TaBr adsorbed on the Al-terminated Al3Ta(110) surface by rev-vdW-DF2 -> shortest adsorbate-to-substrate Ta–Al bond distance 2.63 angstrom, r(Ta–Br) within the adsorbate 2.43 angstrom